Computed values

## an O vacancy near the interface of Al2O3 on In-terminated InP(001), 0.7 Å into the amorphous Al2O3 from interface 2, the lower cation-terminated (001) face of InP against Al2O3, at a site bonded to 2 Al + 1 In
DFT-HSE06 results
remark: one site in one model; this method missed its lab check
isotropic Al-27 hyperfine coupling of the atom with the most spin (charge state +1): 252.4 MHz

## O vacancy in the interfacial region of orthorhombic Hf0.5Zr0.5O2(100) on amorphous Al2O3, at a depth of 2.9 Å in amorphous Al2O3 from interface 2, 3-fold coordinated by Al
DFT-HSE06 results
remark: one site in one model; this method missed its lab check
isotropic Al-27 hyperfine coupling of the atom with the most spin (charge state +1): 240.4 MHz